amorphous In-Ga-Zn-O (In:Ga:Zn = 1:3:2), O atom (bonded to 1 In, 1 Ga and 1 Zn; 2.73 Å from the defect) at an O vacancy with one H 2.1 Å away (charge -1; as H on metal; the missing O was bonded to 1 In, 1 Ga and 1 Zn; the metals nearest to the vacant site are Zn at 1.5 Å, Ga at 1.6 Å, In at 2.4 Å, Ga at 3.1 Å and Zn at 3.3 Å) by HSE06 on r2SCAN geometries (remark: such values missed their lab check; a learned potential made the glass; the structure isn't a minimum in HSE06; metals trap two of the electrons, and in HSE06 such forms are almost never as stable as charge +1) => electric quadrupole coupling constant C_Q of the O-17 nucleus 4.25 MHz
amorphous In-Ga oxide (In:Ga = 1:2), O atom (bonded to 3 In and 1 Ga; 2.69 Å from the defect) at an O vacancy (charge 0; the missing O was bonded to 3 In and 1 Ga; nearest metals Ga at 1.8 Å, In at 2.0 Å, In at 2.0 Å, In at 2.8 Å and In at 3.6 Å) by LAK on r2SCAN geometries (remark: such values missed their lab check; a learned potential made the glass) => electric quadrupole coupling constant C_Q of the O-17 nucleus 2.51 MHz